Calculated properties

formula, symmetry, system, functional, result
Mo (molybdenum), "Im-3m, No. 229", "germanium impurity atom on the (110) facet, unreconstructed vicinal (5 4 -1) surface, steps along [1-11], terrace width 11.5 Å, one Ge per 8.1 Å of step length, Ge adatom at a terrace site", DFT-PBEsol, height h above the ideal (unrelaxed) terrace 1.81 angstrom; closest Ge-Mo contact 2.49 angstrom
Al (aluminum), "Fm-3m, No. 225", "indium impurity atom on the (111) facet, stepped (332) slab, no reconstruction, step type: B (close-packed, triangular microfacet), terrace width: 13.1 Å, coverage: 1 In per 8.5 Å of step, adatom site: terrace hcp", DFT-PBEsol, height h above the ideal (unrelaxed) terrace 2.38 angstrom; closest In-Al contact 2.92 angstrom